DFT results

[rVV10] NbIO₄F₂ [P1]: mass density = 4.463 g/cc, mean nearest-neighbor separation = 1.866 angstrom, lattice parameter a = 5.211 angstrom, lattice constant b = 5.465 angstrom, lattice parameter c = 5.572 angstrom, average distance between I and its 4 nearest neighbours = 2.030 angstrom
[DFT-r2SCAN] TeAsBr [P3m1]: directionally averaged hole effective mass (harmonic mean) = 0.721 m_e
[MACE-MPA-0 (machine-learned potential)] TaZnGaGe [I-4m2]: E_f = -0.09 eV/atom
[PET-OMat-S (machine-learned potential)] intermetallic Nb₃Mo₃RuRh [Pmm2]: lowest Γ-point phonon frequency excluding acoustic modes (imaginary reported as negative) = 108.7 cm-1
[DFT-r2SCAN] Sr₂Si₃Ge [Pmm2]: E_f = -0.39 eV/atom
[DFT-PBEsol] Ba₂LuAuO₆ (barium lutetium gold oxide) [Fm3̄m]: static dielectric constant = 20.8
[DFT-HSE06] Ga₇P₃As₄ [R3m] (remark: doubtful: it includes the strain energy of another functional's geometry): E_f = -0.48 eV/atom
[HSE12] Nb₄C₃N [P4/mmm]: calculated band-gap energy = 0.00 eV
[DFT-PBEsol] RbLiGa2S4 [I-4], +3% biaxial strain in the (100) plane, other dimensions held (remark: without LO-TO splitting): ω_max(Γ) = 349 cm-1
[PBEsol+DMFT] BaMnGa₂Ge (barium manganese gallium germanide) [P4/mmm], biaxially strained by +1.2% in the (100) plane: calculated band-gap energy = 0.00 eV
[DFT-PBEsol] Sc₂ZrO (scandium zirconium oxide) [P6₃/mmc]: elastic constant C33 = 208.8 GPa, elastic constant C44 = 42.28 GPa, isotropic Poisson ratio (VRH) = 0.267, longitudinal sound speed in the polycrystalline material = 6.179 km s⁻¹, polycrystalline shear wave velocity = 3.486 km s⁻¹, Debye temperature derived from elastic moduli = 450.8 K
[DFT-r2SCAN] Zr₃Pd₄As₄ (zirconium palladium arsenide) [I4̄2m], in the Zr₃Pd₄Sb₄ lattice: mean nearest-neighbor separation = 2.688 angstrom, average distance from the As site to its 4 nearest neighbors = 2.737 angstrom